cinnabar (HgS) (P3221) was studied in B3LYP, where its calculated bandgap equals 2.68 eV. In the lab, HgS (P3221) shows a band gap of 2.0 eV (α (cinnabar, hexagonal)).